crystal	symmetry	theory	cell volume per atom [Å^3/atom]
tetragonal BaSc2AgZn	I4mm, tetragonal	r2SCAN meta-GGA	27.0
tetragonal Cd2SeTe	I-42d, tetragonal	r2SCAN meta-GGA	31.9